Calculated properties

[DFT-HSE06] IrCo2Cu2Al5 [C2/m, #12], Si dopant on an Al site (Si_Al) (next to 3 Al, 3 Co, 3 Cu and 2 Ir), 1 in 15: substitution energy = -0.10 eV
[MS-B86bl] Ba4GeTeI2 [P2/m, #10], N dopant on a Ge site (N_Ge), 1 in 4 (remark: doubtful: it includes the strain energy of another functional's geometry): substitution energy = 0.96 eV
[rMS-RPBEl] Nb5S4 [I4/m, #87], P dopant on a S site (P_S), 1 in 12 (remark: doubtful: it includes the strain energy of another functional's geometry): substitution energy = -0.10 eV
[DFT-HSE06] Sc5BiTe4 [C2/m, #12], P dopant on a Te site (P_Te) (site 1 of 2), 1 in 12: substitution energy = -2.02 eV
[r2SCAN+rVV10] K2LiSb [Cmcm], Zn substituting for Li, 1 in 8 (remark: doubtful): substitution energy = 1.25 eV
[DFT-PBEsol] double perovskite Ba2YSbO6 [Fm-3m, #225], Sn dopant on a Sb site (Sn_Sb), 1 in 4: substitution energy = 1.82 eV
[AM05] RbVN2 [Fd-3m], P substituting for N, 1 in 16 (remark: doubtful: it includes the strain energy of another functional's geometry): substitution energy = 1.46 eV
[SevenNet-0 (machine-learned potential)] YRhBC [P4/nmm, #129], O dopant on a C site (O_C), 1 in 8: substitution energy = -3.86 eV
[DFT-r2SCAN] Sr2Ti2Sb2OF2 [I4/mmm], S substituting for Sb, 1 in 8: substitution energy = -1.55 eV
[DFT-PBEsol] CrIr3 [Pm-3m], V substituting for Ir, 1 in 24: substitution energy = -0.26 eV
[DFT-HSE06] zinc-blende mercury(II) selenide, P dopant on a Hg site (P_Hg), 1 in 16 (remark: doubtful: it includes the strain energy of another functional's geometry): substitution energy = 2.90 eV
[DFT-PBEsol] RuO2 [P42/mnm], Na substituting for Ru, 1 in 8: substitution energy = -0.20 eV
[MACE-MPA-0 (machine-learned potential)] MgLaRu [P31m, #157], Au dopant on a Ru site (Au_Ru) (next to 3 La and 6 Mg), 1 in 9: substitution energy = -1.74 eV
[AM05] La3CuSiSe7 [P63, #173], As dopant on a Se site (As_Se) (site 2 of 3), 1 in 14 (remark: doubtful: it includes the strain energy of another functional's geometry): substitution energy = 2.19 eV
[PET-OMat-S+D3(BJ) (machine-learned potential)] palmierite-type Ba3Nb2O8, Hf dopant on a Nb site (Hf_Nb), 1 in 4: substitution energy = 0.63 eV
[DFT-PBEsol] Cu2HgSnTe4 [I-42m], Bi substituting for Hg, 1 in 4: substitution energy = 0.93 eV
[r2SCAN+D3(BJ)] RbLiBr2 [P4/nmm, #129], Te dopant on a Br site (Te_Br) (6-fold site), 1 in 16 (remark: doubtful: it includes the strain energy of another functional's geometry): substitution energy = 3.49 eV
[N12] hexagonal tungsten silicide [P6222, #180], Al dopant on a Si site (Al_Si), 1 in 18: substitution energy = -0.07 eV
[DFT-PBEsol] Sr2CuO2Cl [R-3m, #166], S dopant on an O site (S_O), 1 in 8: substitution energy = 2.42 eV
[SevenNet-0 (machine-learned potential)] Sn2PtS2Se4 [P3m1, #156], Bi dopant on a S site (Bi_S) (next to 3 Pt), 1 in 8 (remark: doubtful: it includes the strain energy of another functional's geometry): substitution energy = -0.38 eV
[N12] La3CrAlS7 [P63], Se substituting for S (site 1 of 3), 1 in 14 (remark: doubtful: it includes the strain energy of another functional's geometry): substitution energy = 0.53 eV
[DFT (LDA)] In2Al3P5 [I-4m2, #119], Sn dopant on a P site (Sn_P) (next to 4 In), 1 in 25 (remark: doubtful: it includes the strain energy of another functional's geometry): substitution energy = 2.03 eV
[HSE06+D3(BJ)] hafnium tritelluride [P21/m, #11], Nb dopant on a Hf site (Nb_Hf), 1 in 8 (remark: doubtful): substitution energy = 1.19 eV
[DFT-HSE06] Ta10Ge5Si [F222, #22], W dopant on a Ta site (W_Ta) (4-fold site), 1 in 20: substitution energy = 1.13 eV
[DFT-r2SCAN] In3N2P [Cmc21, #36], Cd dopant on an In site (Cd_In) (site 3 of 3), 1 in 12: substitution energy = 1.17 eV
[DFT-PBEsol] Mn5Si3 [P63/mcm, #193], Fe dopant on a Mn site (Fe_Mn) (15-fold site), 1 in 20: substitution energy = 0.06 eV
[PET-OMAD-S (machine-learned potential)] Ti3Pt [Pm-3n], Mg substituting for Pt, 1 in 8: substitution energy = 3.53 eV
[DFT (LDA)] CdZnSe2 [C2], Cl substituting for Se (next to 1 Cd and 3 Zn), 1 in 18 (remark: doubtful: it includes the strain energy of another functional's geometry): substitution energy = 0.51 eV
[PET-MAD-S 1.6 (machine-learned potential)] NbMo2ReS8 [Pmm2, #25], I dopant on a S site (I_S) (next to 1 Mo and 2 Nb), 1 in 16 (remark: doubtful: it includes the strain energy of another functional's geometry): substitution energy = 1.08 eV
[DFT-PBEsol] L12-ordered CoPt3, Sn dopant on a Pt site (Sn_Pt), 1 in 24: substitution energy = -0.59 eV
[DFT-r2SCAN] Ti4GaGe7 [C2, #5], Al dopant on a Ge site (Al_Ge) (site 1 of 5), 1 in 28: substitution energy = -0.03 eV
[r2SCAN+D3(BJ)-ATM] Ti4N [Cmmm], As substituting for N, 1 in 6: substitution energy = 4.57 eV